Calculated properties

Crystal; System; Theory; Remark; Result
Ir(111) with fcc-site O at one-quarter-monolayer coverage in a (2×2) arrangement; "band of the C-C stretch of CH bonded to two C and Pt (mixed with the scissor of CH2 bonded to C and Ir; the lower in wavenumber of 2 such; one mode per cell) at the reacting site after the step Pt(MeCp)Me3 → C9H15Pt* + H* (Pt(MeCp)Me3 dissociates at a C-H bond of the ring's methyl), 1.0 nm² surface cell"; rev-vdW-DF2; "not checked against measurements; the product may have lower forms"; infrared intensity I_⊥ (per cell, field perpendicular to the surface plane) 6.5 km/mol
hydrogen-covered 2×1 silicon (001) surface; "band of the antisymmetric stretch of H bonded to Ge and Si (one mode per cell) at the reacting site after the step H* + H* → H2(g) (with both atoms from the first of two neighbouring top atoms that aren't dimerised (SiH-H and GeH-H); each site atom also has an outer H), 2.4 nm² surface cell"; r2SCAN+rVV10; "not checked against measurements; the product may have lower forms"; infrared intensity I_⊥ (per cell, field perpendicular to the surface plane) 8.8 km/mol
(101) surface of α-cristobalite SiO₂ with 4.9 Q³ silanols/nm²; "band of the Si-O stretch of OH bonded to Si (mixed with the bend of OH bonded to Si; motion of the slab's own bonds; 2 modes per cell) at the reacting site after the step O-Mo(NMe2)3* → O-MoH(NMe2)2* + MeN=CH2 (earlier: Mo(NMe2)4 binds at O-H and loses NMe2 as HNMe2), 1.6 nm² surface cell"; PBEsol; "not checked against measurements; the product may have lower forms; rough, from few k-points"; absolute IR intensity A per cell (E ∥ surface, both directions summed) 320 km/mol
β-Si₃N₄(0001) (NH₂: 6.0 nm⁻², NH: 6.0 nm⁻²); "band of the bend of NH bonded to two Si (mixed with the antisymmetric Si-N stretch of NH bonded to two Si; the 2nd highest in wavenumber of 3 such; one mode per cell) at the reacting site before the step N-HfCl3* + NH3 → N-HfCl2(NH2)* + HCl (earlier: HfCl4 binds at N-H and loses Cl as HCl), 1.5 nm² surface cell"; rev-vdW-DF2; not checked against measurements; infrared intensity I_⊥ (per cell, field perpendicular to the surface plane) 4.4 km/mol
surface-hydroxylated α-Al₂O₃(0001) with bridge-bonded OH at an areal density of 15.3 nm⁻²; "band of the bend of OH bonded to two Al (the 3rd highest in wavenumber of 3 such; one mode per cell) at the reacting site after the step O-SiMe3* + Al2Me6 → O-Al2Me5* + SiMe4 (earlier: SiMe3(NMe2) binds at O-H and loses NMe2 as HNMe2), 1.4 nm² surface cell"; PBEsol; "not checked against measurements; the product may have lower forms; less sure, as it couples to atoms that were held; rough, from few k-points"; absolute IR intensity A per cell (E ∥ surface, both directions summed) 240 km/mol
hydroxylated (1̄11)-oriented monoclinic HfO₂ surface with 2.3 × 10¹⁴ terminal and 2.3 × 10¹⁴ bridging OH per cm²; "band of the Hf-O stretch of OH bonded to two Hf (mixed with the bend of OH bonded to two Hf; the higher in wavenumber of 2 such; one mode per cell) at the reacting site before the step O-H* + O-HfCl3* → (O)2HfCl2* + HCl (earlier: HfCl4 binds at O-H and loses Cl as HCl), 1.3 nm² surface cell"; r2SCAN+rVV10; "not checked against measurements; less sure, as it couples to atoms that were held"; infrared intensity I_⊥ (per cell, field perpendicular to the surface plane) 0.2 km/mol
OH-terminated amorphous InGaZnO₄ (6.9 OH nm⁻²); "band of the Si-H stretch of SiH3 bonded to O (the highest in wavenumber of 3 such; one mode per cell) at the reacting site before the step O-SiH3* + H2O → O-SiH2(OH)* + H2 (earlier: SiH3(NiPr2) binds at O-H and loses NiPr2 as HNiPr2), 1.2 nm² surface cell"; PBEsol; "not checked against measurements; one small patch, and a learned potential made the glass; rough, from few k-points"; absolute IR intensity A per cell (E ∥ surface, both directions summed) 38 km/mol
θ_O = 0.5 ML on Mo(110), threefold hollow sites, (2×1); "band of the rock of CH3 bonded to N (mixed with the antisymmetric N-C stretch of CH3 bonded to N; the 3rd highest in wavenumber of 4 such; 2 modes per cell) at the reacting site after the step SiMe3(NMe2) → SiMe3* + NMe2*, 1.1 nm² surface cell"; r2SCAN+rVV10; "not checked against measurements; the product may have lower forms"; infrared intensity I_⊥ (per cell, field perpendicular to the surface plane) 0.3 km/mol